optB88-vdW predicts that Sr at the K position in potassium hafnium tantalum oxide K2HfTaO6 (Fm-3m, #225) (1/8 substitution) (remark: doubtful: it includes the strain energy of another functional's geometry) has a substitution energy of -4.56 eV.